{"formula": "pristine InAs(110)", "case": "recoil ejection of As from the surface, kick along the outward normal to the As atom, which has 3 As-In bonds to the surface and is outermost, 1.57 nm² cell at 0 K, one trajectory after a recoil of 6.863 eV", "xc": "r²SCAN molecular dynamics", "maximum restoring force on the As atom [eV/Å]": 3.23, "displacement of As along the outward surface normal at the maximum restoring force [Å]": 1.28, "angle between the flight direction and the surface normal as the As comes clear [°]": 36, "in-plane E_k of the As recoil as it escapes the surface [eV]": 0.37, "kinetic energy of the substrate when As clears the surface [eV]": 0.40, "max. displacement in the slab as the As gets clear [Å]": 0.82}